First-principles data

Task: estimate the AM05 result for Cs1 Er1 Se3 Zn1 (Cmcm).
Answer: formation energy -1.4 eV per atom